According to SevenNet-0 (machine-learned potential), Ca2Ta2O7 (Fd-3m) has a formation enthalpy of -3.08 eV atom⁻¹.
At the PBE level, Zn2SSe (R3m) shows a formation enthalpy of -0.74 eV atom⁻¹.
At the PET-OMat-S (machine-learned potential) level, AuCuSn8 (C222, no. 21) shows a formation enthalpy of -0.04 eV atom⁻¹.
At the PET-MAD-S 1.6+D3(BJ) (machine-learned potential) level, Ga12Te9Se2S (P31m, no. 157) shows a formation enthalpy of -0.48 eV atom⁻¹.
According to PET-OMat-S+D3(BJ) (machine-learned potential), a sheet of 3R-MoSe2 (R3m) (1 layer) has a formation enthalpy of -0.58 eV atom⁻¹.
According to r²SCAN, Hf2Ni3Si4 (Cmce, no. 64) has a formation enthalpy of -0.76 eV atom⁻¹.
At the rev-vdW-DF2 level, ordered PbTe0.5S0.5 (P4/mmm, no. 123) (remark: doubtful: it includes the strain energy of another functional's geometry) shows a formation enthalpy of -0.44 eV atom⁻¹.
According to PET-OMat-S (machine-learned potential), Pd3Ir2PtGe3 (Pm, no. 6) has a formation enthalpy of -0.34 eV atom⁻¹.